Compound; System; Method; Remark; Smallest bonded Ru–Ru distance [Å]; Longest Ru–Ru bond [Å]; Substrate–adsorbate bond distance d(Ru–C) [Å]
0.25 ML O(hcp)/Ru(0001)-(2×2); "surface Ru atom (bonded to 9 Ru, and to C of the adsorbate; 1.2 Å below the adsorbate-free surface's top heavy atom) beside reacted Hf(MeCp)2Me(OMe) (split into C13H17HfO (on O) and CH3 (on Ru)), adsorbate coverage of 0.57 per nm²"; r²SCAN+rVV10; other products may be lower; 2.58; 2.71; 2.13